Q: What does PBE+D4 give for neutral H_i in khatyrkite (CuAl2) (24-atom supercell)?
A: The density of states within about 0.4 eV of the Fermi level is 0.311 states/eV per atom.

Task: estimate the PBE result for the (100) surface of NiPtGeSi in Pmn21 (3.6 Å film).
Answer: density of states within about 0.2 eV of the Fermi level 0.577 states/eV per atom

Q: What does PET-OMat-S (machine-learned potential) give for neutral V_Te in ordered GeS0.25Se0.5Te0.25 in Pm (32-atom host supercell, chemical potentials taken from the elemental phases) (remark: doubtful: it includes the strain energy of another functional's geometry)?
A: The formation energy is 1.43 eV.

Task: estimate the PBEsol result for ordered Mg0.25Cd0.25Zn0.5S in P3m1 (remark: without LO-TO splitting).
Answer: highest zone-center phonon 381 cm-1

Task: estimate the r²SCAN+D3(BJ) result for ordered Hf1.5Zr0.5CSi in Pm (remark: doubtful: it includes the strain energy of another functional's geometry).
Answer: formation energy -0.49 eV/atom

Task: estimate the MACE-MPA-0 (machine-learned potential) result for a neutral Na vacancy in NaLiO in P63/mmc (24-atom cell, from the pure elements).
Answer: formation energy 1.21 eV

Task: estimate the rev-vdW-DF2 result for neutral V_Te (site 4 of 4) in ordered W0.25Mo0.75Te2 in Imm2 (24-atom host supercell, chemical potentials taken from the elemental phases).
Answer: formation energy 2.89 eV

Q: What does r2SCAN give for a (110) slab of zinc-blende Sn0.5Ge0.5 (H-capped slab of thickness 10.8 Å)?
A: The surface energy relative to the bulk and H2 molecules is 0.443 J/m².

Task: estimate the PBEsol result for ordered In0.5Al0.5P in P3m1.
Answer: formation energy -0.37 eV/atom

Q: What does HSE06@PBE give for a (11-20) slab of ordered Cd0.25Zn0.75O in P3m1 (thickness t = 6.6 Å)?
A: The electron affinity is 4.68 eV.

Task: estimate the PET-OMAD-S (machine-learned potential) result for vanadium tantalum niobium carbide (V3Ta2NbC6) in P-6.
Answer: volume 11.0 Å³/atom

Q: What does PW91 give for neutral In_i in ordered In0.5Ga0.5Te in R-3m (28-atom supercell)?
A: The density of states within about 0.4 eV of the Fermi level is 0.425 states/eV per atom.

Q: What does r2SCAN give for a (001) slab of FeSi-type SnRh (thickness t = 5.1 Å)?
A: The density of states within about 0.2 eV of the Fermi level is 0.491 states/eV per atom.

Q: What does PBE give for magnesium cadmium oxide (Mg5CdO6) in C2/m?
A: The volume is 10.3 Å³/atom.

Task: estimate the LDA result for hexagonal diamond Sn in P63/mmc.
Answer: density of states within about 0.4 eV of the Fermi level 0.086 states/eV per atom

Q: What does HSE06 give for Bi_Te in zinc-blende CdTe (substitution level 1/16)?
A: The calculated gap between filled and empty levels is 0.032 eV.

Q: What does SevenNet-0 (machine-learned potential) give for the (100) surface of TiIrO4 in Cmmm (6.4 Å film)?
A: The surface energy is 0.59 J/m2.

Task: estimate the revPBE result for a 2D slab of ordered ZrSTe0.25Se0.75.
Answer: electron affinity 5.00 eV

Task: estimate the AM05 result for a (11-20) slab of aluminum oxide (Al2O3) in R3m (thickness t = 6.0 Å).
Answer: electron affinity 2.72 eV
In experiments on Al2O3 (phase not stated), the electron affinity is 1.92 eV.

Q: What does HSEsol give for a 2D slab of ordered InTe0.5S0.5?
A: The calculated band gap is 2.53 eV.

Task: estimate the PBE result for Au3Y3SeS5 in R3.
Answer: volume 25.2 Å³/atom

Task: estimate the PBEsol result for Sb_Ge (site 1 of 7) in ordered Sn0.25Ge1.75C in Cm (substitution level 1/21).
Answer: substitution energy 0.85 eV

Q: What does LDA give for MnP-type PdSi in Pnma?
A: The calculated band gap is 0.00 eV.
In experiments on it, the band gap is 0 eV (B31, a metal, no gap).

Q: What does r2SCAN give for the (101) surface of RuNiSi4 in P4/mmm (9.6 Å film)?
A: The density of states within about 0.2 eV of the Fermi level is 0.511 states/eV per atom.

Task: estimate the PET-OMat-S+D3(BJ) (machine-learned potential) result for a 2D slab of BiSc2SbSe4Te2 in Cm (1-layer).
Answer: cleavage energy 0.53 J/m2

Task: estimate the HSE06@PBE result for the (10-10) surface of 4H-ZnSe in P63mc (6.9 Å film).
Answer: ionization potential 6.32 eV
In the lab, ZnSe (F-43m) shows an ionisation energy of 6.7 eV (sum of band gap and electron affinity).

Task: estimate the PET-OMAD-S (machine-learned potential) result for rhenium antimonide (ReSb4) in P-1.
Answer: lowest optical phonon at the zone centre (negative if imaginary) 47.71 cm⁻¹

Task: estimate the PBE result for lithium cobalt titanium oxide (Li2CoTiO4) in C2/m.
Answer: elastic Debye temperature 605.6 K

Q: What does LDA give for a (001) slab of magnesium oxide (MgO) in Fm-3m (thickness t = 12.5 Å)?
A: The ionization potential is 5.50 eV.
As measured, MgO (Fm-3m) has an ionisation energy of 6.7 eV (MIES).

Q: What does PBE give for Bi substituting for Ge in Ca4SiGe in P4/mmm (1 in 4) (remark: doubtful)?
A: The net spin moment of the cell is 0.001 μB and the largest spin moment on one atom is 0.000 μB.

Q: What does rVV10 give for niobium tungsten selenide (NbWSe4) in P-6m2?
A: The density of states within about 0.4 eV of the Fermi level is 0.414 states/eV per atom.

Q: What does HSE06@PBE give for the (100) surface of GaAl4P5 in Imm2 (3.9 Å film)?
A: The electron affinity is 3.45 eV.